Calculations on tetragonal NiPtAl2 (I-4m2) with DFT (PBEsol) (remark: without LO-TO splitting) yield a highest phonon wavenumber at q = 0 (without LO–TO splitting) of 375 cm^-1. Calculations on Y2Pd2CdHgGe4 (C222) with DFT (r2SCAN) yield a volume per atom of 19.6 Å^3/atom. With DFT (PBEsol), we obtain for orthorhombic NiAg3 (Pmmm) a bulk modulus B0 of 137 GPa. With r2SCAN+rVV10, we obtain for monoclinic PbZn3Hg2S5Se (Cm) (remark: doubtful) an orientationally averaged effective hole mass (harmonic average) of 0.637 m_0.